First-principles data

## BaMgAgGa (R3m), neutral Mg-on-Ag antisite, 32-atom cell
HSE results
density of states N(E) averaged over approximately E$_{F}$ ± 0.4 eV: 0.528 states/eV per atom

## Cr3Si-type Mo$_{3}$Al, Mg replacing Al (Mg$_{Al}$), site fraction 1/8
HISS results
density of states N(E) averaged over approximately E$_{F}$ ± 0.4 eV: 0.326 states/eV per atom

## La$_{3}$V$_{2}$N$_{6}$ (No. 139)
r²SCAN results
density of states N(E) averaged over approximately E$_{F}$ ± 0.4 eV: 0.235 states/eV per atom

## Sc2Se (P-3m1)
r2SCAN+SOC results
density of states N(E) averaged over approximately E$_{F}$ ± 0.4 eV: 1.076 states/eV per atom

## B2 VRu (No. 221), As replacing vanadium (As$_{V}$), site fraction 1/16
GGA-PBEsol results
density of states N(E) averaged over approximately E$_{F}$ ± 0.4 eV: 1.381 states/eV per atom
spin polarization near the Fermi level: 6.45 %
net spin magnetization integrated over the cell: 2.371 μ_B
maximum local spin moment: 0.691 μ_B

## Sr2AuGe3 (Fmmm)
OFR2 results
density of states N(E) averaged over approximately E$_{F}$ ± 0.4 eV: 0.244 states/eV per atom

## LaSn (P21/m)
HSE results
density of states N(E) averaged over approximately E$_{F}$ ± 0.4 eV: 0.588 states/eV per atom
Hill-averaged shear modulus G$_{H}$: 36.97 GPa
Hill Young's modulus E$_{H}$: 92.22 GPa
Poisson's ratio (Voigt–Reuss–Hill average): 0.247
longitudinal sound speed in the polycrystalline material: 4.055 km s⁻¹
aggregate shear-wave velocity V$_{S}$: 2.350 km s⁻¹

## Ca2MgZn4Ge3 (P-4m2), Ag substituting for Mg, 1 in 4
BEEF-vdW results
density of states N(E) averaged over approximately E$_{F}$ ± 0.4 eV: 0.220 states/eV per atom